Simulation summary

Pt2CoNi9 in P4/mmm (on the lattice of Mn2CoNi9) was studied in r2SCAN, where its density of states within about 0.4 eV of the Fermi energy equals 1.091 states/eV per atom, its electron spin polarization in an energy window around E<sub>F</sub> equals -70.11 % and its highest spin moment of any atom equals 2.013 Bohr magnetons.
Fe<sub>6</sub>C<sub>3</sub>N<sub>2</sub> in R-3m, #166 was studied in HSE06 (remark: doubtful: a missing or small moment may come from starting with too little spin, or none), where its density of states within about 0.4 eV of the Fermi energy equals 0.256 states/eV per atom.
D024 TiPt<sub>3</sub> in P6<sub>3</sub>/mmc, #194 (ε<sub>biax</sub> = +2% in the (0001) plane) was studied in r2SCAN-L (remark: doubtful: the average over energy may be far from the value at the Fermi level itself, and can even change the other way), where its density of states within about 0.4 eV of the Fermi energy equals 0.610 states/eV per atom.
Within r2SCAN, Ti<sub>6</sub>Fe<sub>2</sub>Co<sub>3</sub>Ir in I4mm, #107 (ε<sub>biax</sub> = -1.5% in the (110) plane) (remark: doubtful) is found to have a density of states within about 0.4 eV of the Fermi energy of 0.558 states/eV per atom, an electron spin polarization in an energy window around E<sub>F</sub> of 53.69 %, a highest spin moment of any atom of 1.454 Bohr magnetons, an E<sub>strain</sub> of 6.200 meV per atom and a mean biaxial stress (tension positive) of -4.894 GPa.
Within PBEsol, FeSb2O6 in P-31m (P-31m order with 67% unlike pairs) is found to have a density of states within about 0.4 eV of the Fermi energy of 0.366 states/eV per atom, an electron spin polarization in an energy window around E<sub>F</sub> of -94.92 % and a highest spin moment of any atom of 3.667 Bohr magnetons.
TiPdGe in Pnma, #62 (external pressure of 20 GPa) was studied in OFR2, where its density of states within about 0.4 eV of the Fermi energy equals 0.367 states/eV per atom.
Pd<sub>5</sub>NiSi<sub>6</sub> in C2/m, #12 was studied in PBEsol, where its density of states within about 0.4 eV of the Fermi energy equals 0.367 states/eV per atom.
RePt<sub>2</sub> in I4<sub>1</sub>/amd, #141 was studied in PBEsol, where its density of states within about 0.4 eV of the Fermi energy equals 0.959 states/eV per atom.
Within rMS-RPBEl, Mn<sub>2</sub>Pt<sub>10</sub>AsP in I4/mmm, #139 (AFM, alternating (101) planes) is found to have a density of states within about 0.4 eV of the Fermi energy of 0.551 states/eV per atom and a highest spin moment of any atom of 4.152 Bohr magnetons.
Within PBEsol, AgNiF4 in P21/c (spins up-down-up-down) is found to have a density of states within about 0.4 eV of the Fermi energy of 0.792 states/eV per atom, a highest spin moment of any atom of 1.402 Bohr magnetons and an energy measured from the state obtained with initially parallel spins of 23.93 meV per Ni atom.
IrPb in Cmcm was studied in SOGGA, where its density of states within about 0.4 eV of the Fermi energy equals 0.605 states/eV per atom.
Within optPBE-vdW, FeCdGa<sub>5</sub> in Ama2, #40 is found to have a density of states within about 0.4 eV of the Fermi energy of 0.503 states/eV per atom.